Computed values

Task: estimate the r²SCAN+rVV10 result for LiCdGa3As4 (P-43m).
Answer: calculated density 5.26 g/cm³ and E_coh per atom 3.11 eV per atom

Task: estimate the r2SCAN result for cubic Sr3Cd3Sb4 (I-43d, no. 220).
Answer: calculated density 6.02 g/cm³, signed distance to the hull of all other phases (positive above) 120 meV per atom and E_coh per atom 2.60 eV per atom

Q: What does r2SCAN give for monoclinic BaFe2N2 (C2/c, no. 15)?
A: The calculated density is 5.88 g/cm³ and the E_coh per atom is 4.70 eV per atom.

Q: What does r2SCAN give for monoclinic Ba4Si4O11 (P2_1, no. 4)?
A: The calculated density is 4.40 g/cm³, the signed distance to the hull of all other phases (positive above) is 56 meV per atom and the E_coh per atom is 6.16 eV per atom.

Q: What does r2SCAN give for BaTiTa3Nb4O14 (Pmc21)?
A: The calculated density is 7.76 g/cm³, the signed distance to the hull of all other phases (positive above) is 28 meV per atom and the E_coh per atom is 7.04 eV per atom.

Task: estimate the r2SCAN result for tetragonal LiCa2Ga2N2F (I4/mmm, no. 139).
Answer: calculated density 3.86 g/cm³, signed distance to the hull of all other phases (positive above) 114 meV per atom, E_coh per atom 4.07 eV per atom and DOS(EF) 0.11 per eV per atom

Task: estimate the r²SCAN+rVV10 result for hexagonal Y2O2Se (P6_3/mmc, no. 194).
Answer: calculated density 5.58 g/cm³, signed distance to the hull of all other phases (positive above) -93 meV per atom and E_coh per atom 6.88 eV per atom

Q: What does r²SCAN+rVV10 give for orthorhombic Tl2SrTiS4 (P2_12_12, no. 18)?
A: The calculated density is 5.24 g/cm³, the signed distance to the hull of all other phases (positive above) is 37 meV per atom and the E_coh per atom is 4.32 eV per atom.

Task: estimate the r2SCAN result for hexagonal CsMo3Te3 (P6_3/m, no. 176).
Answer: calculated density 6.26 g/cm³ and E_coh per atom 4.11 eV per atom

Q: What does r2SCAN give for cubic Y4BiTe3 (Pm-3m, no. 221)?
A: The calculated density is 6.59 g/cm³, the signed distance to the hull of all other phases (positive above) is 17 meV per atom, the E_coh per atom is 4.64 eV per atom and the DOS(EF) is 0.53 per eV per atom.

Q: What does r²SCAN+D4 give for rhombohedral Pt4AsTe2 (R3m, no. 160)?
A: The calculated density is 12.57 g/cm³, the signed distance to the hull of all other phases (positive above) is 60 meV per atom and the DOS(EF) is 0.41 per eV per atom.

Q: What does r²SCAN+rVV10 give for rhombohedral TlBiTe2 (R-3m, no. 166)?
A: The calculated density is 8.00 g/cm³ and the E_coh per atom is 2.82 eV per atom.
Experimentally, it has a density of 8.15 g/cm³ (X-ray density).

Task: estimate the r2SCAN result for orthorhombic PbZn2Pt2O8 (Pnnm, no. 58).
Answer: calculated density 9.35 g/cm³, signed distance to the hull of all other phases (positive above) 53 meV per atom and E_coh per atom 4.08 eV per atom

Q: What does r2SCAN give for tetragonal Ti4ON4 (I4/m, no. 87)?
A: The calculated density is 4.84 g/cm³, the signed distance to the hull of all other phases (positive above) is 28 meV per atom, the E_coh per atom is 6.60 eV per atom and the DOS(EF) is 0.25 per eV per atom.

Task: estimate the r²SCAN+rVV10 result for orthorhombic ordered InAs0.75P0.25 (Pmm2, no. 25).
Answer: calculated density 5.41 g/cm³, signed distance to the hull of all other phases (positive above) 2 meV per atom and E_coh per atom 3.27 eV per atom

Q: What does r2SCAN give for cubic TiTa2W (Fm-3m, no. 225)?
A: The calculated density is 14.41 g/cm³, the E_coh per atom is 7.16 eV per atom and the DOS(EF) is 1.098 per eV per atom.

Q: What does r²SCAN+rVV10 give for K5InSe4 (Pbca)?
A: The calculated density is 2.81 g/cm³, the signed distance to the hull of all other phases (positive above) is 62 meV per atom and the E_coh per atom is 3.02 eV per atom.

Q: What does r²SCAN+rVV10 give for rhombohedral In3BrCl3 (R3c, no. 161)?
A: The calculated density is 4.62 g/cm³, the signed distance to the hull of all other phases (positive above) is 155 meV per atom, the E_coh per atom is 2.82 eV per atom and the DOS(EF) is 0.53 per eV per atom.

Task: estimate the r2SCAN result for monoclinic LiAlTi2N4 (P2/m, no. 10).
Answer: calculated density 4.28 g/cm³, signed distance to the hull of all other phases (positive above) 139 meV per atom and E_coh per atom 5.69 eV per atom

Task: estimate the r²SCAN+U result for tetragonal ZnCoAlO4 (P4_122, no. 91).
Answer: calculated density 5.44 g/cm³ and signed distance to the hull of all other phases (positive above) -2 meV per atom

Q: What does r²SCAN+D4 give for orthorhombic TeO2 (P2_12_12_1, no. 19)?
A: The calculated density is 5.75 g/cm³ and the signed distance to the hull of all other phases (positive above) is -60 meV per atom.
Measurements on TeO2 (α (paratellurite), P41212) find a density of 6 g/cm³ (single crystal).

Q: What does r2SCAN give for orthorhombic LiCaH3 (Pnma, no. 62)?
A: The calculated density is 1.61 g/cm³ and the E_coh per atom is 2.71 eV per atom.

Task: estimate the r2SCAN result for CaAgTiNbO6 (R3).
Answer: calculated density 5.38 g/cm³ and E_coh per atom 6.06 eV per atom

Task: estimate the r²SCAN+rVV10 result for orthorhombic Ag2SiO3 (Pca2_1, no. 29).
Answer: calculated density 6.11 g/cm³, signed distance to the hull of all other phases (positive above) 34 meV per atom and E_coh per atom 4.86 eV per atom
Experiment gives Ag2SiO3 (orthorhombic, P212121) a density of 6070 kg/m³.

Q: What does r2SCAN give for tetragonal HgBe4Te5 (I-4m2, no. 119)?
A: The calculated density is 5.83 g/cm³, the signed distance to the hull of all other phases (positive above) is 37 meV per atom and the E_coh per atom is 3.08 eV per atom.

Q: What does r²SCAN+rVV10 give for monoclinic KTl3Te2SeS (P2_1, no. 4)?
A: The calculated density is 6.95 g/cm³ and the E_coh per atom is 2.84 eV per atom.

Q: What does r²SCAN+rVV10 give for monoclinic NiPtS2Cl2 (P2/m, no. 10)?
A: The calculated density is 5.40 g/cm³, the signed distance to the hull of all other phases (positive above) is 213 meV per atom and the E_coh per atom is 3.88 eV per atom.

Q: What does r²SCAN+rVV10 give for monoclinic MgIn2Te2Se2 (C2, no. 5)?
A: The calculated density is 4.98 g/cm³, the signed distance to the hull of all other phases (positive above) is 41 meV per atom and the E_coh per atom is 3.25 eV per atom.

Q: What does r²SCAN+rVV10 give for trigonal Na2Ca2N (P-3m1, no. 164)?
A: The calculated density is 1.64 g/cm³, the signed distance to the hull of all other phases (positive above) is 14 meV per atom, the E_coh per atom is 2.84 eV per atom and the DOS(EF) is 0.34 per eV per atom.

Q: What does r2SCAN give for tetragonal Co8Pt (I4/mmm, no. 139)?
A: The calculated density is 10.74 g/cm³, the signed distance to the hull of all other phases (positive above) is 35 meV per atom, the E_coh per atom is 4.85 eV per atom and the DOS(EF) is 0.71 per eV per atom.

Task: estimate the r2SCAN result for Mg4Nb2WO12 (R-3).
Answer: calculated density 5.42 g/cm³, signed distance to the hull of all other phases (positive above) 47 meV per atom and E_coh per atom 6.09 eV per atom

Q: What does PBEsol give for tetragonal NbMo3N2 (P4mm, no. 99)?
A: The calculated density is 9.48 g/cm³, the signed distance to the hull of all other phases (positive above) is 35 meV per atom and the DOS(EF) is 0.39 per eV per atom.